Simulation summary

When a Si dangling bond (backed by three O) near the interface of nitrided SiO2 on Si(110) (6.1 Å into the amorphous SiO2 from interface 1) is calculated with r2SCAN meta-GGA (remark: one site in one model; the same calculation in HSE06 missed its lab check), the E<sub>t</sub> − E<sub>v</sub> (+1/0), Si is 0.08 eV.
When oxygen vacancy near the HfSiO<sub>4</sub>/Si(001) interface (0.4 Å inside amorphous HfSiO<sub>4</sub> from interface 1 between HfSiO<sub>4</sub> and the upper (001) surface of Si, site with 1 Hf + 1 Si coordination) is calculated with r2SCAN meta-GGA (remark: one site in one model; one charge is only metastable; a lower structure may be missing; the same calculation in HSE06 missed its lab check), the E<sub>t</sub> − E<sub>v</sub> (+2/0), Si is -0.31 eV.
When an N dangling bond bonded to two Si, close to the interface of Si<sub>4</sub>O<sub>5</sub>N<sub>2</sub> on (001) Si (3.7 Å into the a-Si<sub>4</sub>O<sub>5</sub>N<sub>2</sub> from interface 2) is calculated with HSE06 hybrid DFT (remark: one site in one model; one charge is only metastable; this method missed its lab check), the E<sub>t</sub> − E<sub>v</sub> (0/-1), Si is -0.05 eV, the E<sub>CBM</sub>(Si) − ε(0/-1) is 1.17 eV, the 0/-1 CTL referenced to the VBM of amorphous Si<sub>4</sub>O<sub>5</sub>N<sub>2</sub> is 2.28 eV and the CTL (0/-1) depth below the a-Si<sub>4</sub>O<sub>5</sub>N<sub>2</sub> CBM is 3.72 eV.